DFT results

* gamma-Sn3N4: DFT (r2SCAN) magnetic moment per atom 0.00 μB per atom
* Mo2SiO5 (space group P21/c): DFT (r2SCAN) magnetic moment per atom 0.00 μB per atom